According to LDA, monoclinic In₂ScGa₃N₆ (Cm, monoclinic) (remark: doubtful: it includes the strain energy of another functional's geometry) has a mixing energy relative to InGa₂N₃ and InSc₂N₃ in the Cm structure of 27.16 meV/atom.